SnGe4 (space group C2/m) by PBEsol -> ΔE_f 0.0 eV atom⁻¹
Tl3SbSe3 (space group R3m) by PBEsol -> ΔE_f -0.3 eV atom⁻¹
Ti3GeN2 (space group P63/mmc) by PBEsol -> ΔE_f -1.5 eV atom⁻¹
AgCuSrBa (space group F-43m) by r2SCAN -> ΔE_f 0.0 eV atom⁻¹
PdCa5 (space group P-62m) by HSE06 -> ΔE_f 0.0 eV atom⁻¹
GaAlBeTe3Se (space group P1) by OFR2 -> ΔE_f -0.5 eV atom⁻¹
Zn3HgMg2Te6 (space group P3m1) by HSE06 -> ΔE_f -0.7 eV atom⁻¹
Na2UO4 (space group I4/mmm) by MACE-MPA-0 (machine-learned potential) -> ΔE_f -2.7 eV atom⁻¹ [experiment: Na2UO4 (α, Pbam): formation enthalpy -1897.3 kJ/mol (298.15 K, solution calorimetry)]
CoYLa (space group Immm) by HSE06 -> ΔE_f 0.1 eV atom⁻¹
Hg2Li2PSb (space group R3m) by TM -> ΔE_f -0.2 eV atom⁻¹
BiSc2As (space group R-3m) by r2SCAN-L -> ΔE_f -1.1 eV atom⁻¹
In3MgBa2 (space group Cm) by r2SCAN -> ΔE_f -0.5 eV atom⁻¹
LaCsSTe (space group R3m) by WC -> ΔE_f -1.8 eV atom⁻¹
Sc2SnAs (space group R-3m) by PBEsol -> ΔE_f -1.0 eV atom⁻¹
AgKTe (space group P-6m2) by HSE06 -> ΔE_f -0.8 eV atom⁻¹
Zr8AsP3 (space group I4mm) by vdW-DF3-opt2 (remark: doubtful: it includes the strain energy of another functional's geometry) -> ΔE_f -1.0 eV atom⁻¹